Calculated properties

compound; symmetry; theory; volume [Å³ per atom]
ordered Si0.5Sn0.5; I2_12_12_1, orthorhombic; MACE-MPA-0 (machine-learned potential); 27